First-principles data

LDA gives Te substituting for Cu in AgCu2PS4 (Pmn21) (1 out of 8) (remark: doubtful: the moment doesn't fit the electron count, so bands are partly filled on this k-mesh) a net spin moment of the cell of 0.866 μB and a largest spin moment on one atom of 0.337 μB.

HSE06 predicts that EuIn2 (Imma) has a density of states within about 0.4 eV of the Fermi level of 0.330 states/eV per atom, a spin polarisation near the Fermi level of 30.89 % and a largest spin moment on one atom of 7.036 μB.

HSE06 predicts that the (010) surface of Pu (Fddd) (12.4 Å film) has a work function of 3.27 eV.

HSE06 predicts that intermetallic CoNiCuAl2 (P3m1) has a density of states within about 0.4 eV of the Fermi level of 0.379 states/eV per atom.

PBEsol+D3 gives Sn substituting for Ge in Ag2CdGeS4 (Pna21) (1 in 4) (remark: doubtful: it includes the strain energy of another functional's geometry) a substitution energy of 0.06 eV.

HSE06 predicts that the (001) surface of Fr5HF4 (I4/m) (6.1 Å film) has a surface energy of 0.08 J/m².

HSE06 predicts that intermetallic CoIn4 (Pm-3m) has a formation energy of 0.15 eV per atom.

TM gives a neutral La antisite on the Zr site in lanthanum zirconium tantalum nitride LaZrTaN3 (P21/m) (24-site supercell, all Δμ = 0 relative to the elemental phases) (remark: doubtful: it includes the strain energy of another functional's geometry) a formation energy of 1.89 eV.